Computed values

Formula	System	Functional	Remark	Energy change per molecule on reaction of the gas with the uncoated surface (negative if energy is released) [eV]
clean (101̄0) facet of AlN	ordered monolayer of the carboxylic acid C5H10O2 (R-COOH → RCOO* + H*, R = butyl, H* on a surface anion), coverage 3.24 molecules nm⁻², 1 per surface cell	BEEF-vdW on rev-vdW-DF2 geometries	not checked against measurements	-4.56